Simulation summary

| compound | symmetry | case | method | remark | result |
|---|---|---|---|---|---|
| MgAu5Ag2 | C2/m | Cd substituting for Mg, 1 in every 4 substituted | PET-OMAD-S (machine-learned potential) | - | substitutional energy 1.13 eV |
| Ti2Pd3Te8Se2 | P3m1 | Zr substituting for Ti (next to 3 Se and 3 Te), 1 in every 6 substituted | DFT-LDA | doubtful: it includes the strain energy of another functional's geometry | substitutional energy -0.77 eV |
| Nb5Ir4Rh | P4/mmm | (101) surface, 11.2 Å film | SG4 | - | work function Φ 4.14 eV |
| Li4BaBi2(10-10) surface | R-3m | 7.0 Å thick film | r2SCAN+D3(BJ) | doubtful: the cells may differ in a second way, such as a distortion that only some of them made, so their differences needn't come from the stated change | ionization energy 2.93 eV |